Calculated properties

1. HCOOH(ads) → HCOO(ads) + H(ads) on acetylacetonate-covered Rh(211) (1.7 ligands/nm²), 1.78 nm² cell, acac: acetylacetonate: rev-vdW-DF2 (remark: not checked against measurements) reaction energy with each species adsorbed separately -0.89 eV